crystal  symmetry  theory  remark  E_f [eV atom⁻¹]
Sn2LaBi3Pb2O12  R3  MACE-MPA-0+D3(BJ) (machine-learned potential)  -  -1.79
Sr2Ta2O7  C2/m  DFT-PBEsol  -  -3.03
Ni7In3  C2/m  r²SCAN+rVV10  -  -0.05
HfCu4Zn4  I4/mmm  DFT-HSE06  doubtful: it includes the strain energy of another functional's geometry  -0.05
Nb3N2  R-3c  DFT-HSE06  doubtful: it includes the strain energy of another functional's geometry  -1.11
Co3Al2Si  P4/mmm  DFT-PBEsol  -  -0.63
Ag2In2Te3S  C2  DFT-PBEsol  -  -0.26
Mn7FePd6Ni2  C2  DFT-HSE06  not the ground state; doubtful: it includes the strain energy of another functional's geometry  -0.48
Y2PdGa2  C2/m  DFT-HSE06  doubtful: it includes the strain energy of another functional's geometry  -0.92
Sr3ZnTaNbO9  P3m1  DFT-r2SCAN  -  -3.09
Na2LaSbTe2S2  P2/m  DFT-PBEsol  -  -1.06
InAl4P4As  R3m  DFT-r2SCAN  -  -0.63